[r2SCAN] Pr2NI (space group P63/mmc, no. 194): electron–phonon coupling constant times mean square phonon energy in r2SCAN = 164 meV², electron-phonon-coupling-weighted log-average phonon energy = 17.9 meV